Task: estimate the r2SCAN meta-GGA result for oxygen-vacancy–nitrogen complex near the amorphous SiO₂/amorphous InGaZnO₄ interface (model no. 2) (within non-crystalline InGaZnO₄, 1.2 Å from interface no. 1) (remark: one site in one model; the glass itself may hold the carrier; the defect moves or rebonds away from this site; an unsure charge correction; its depth differs with its charge; the same calculation in HSE06 missed its lab check).
Answer: Fermi level above the amorphous InGaZnO₄ VBM at which charge states +4 and +1 have equal formation energy 0.97 eV and Fermi level above the amorphous InGaZnO₄ VBM at which charge states +4 and 0 have equal formation energy 0.97 eV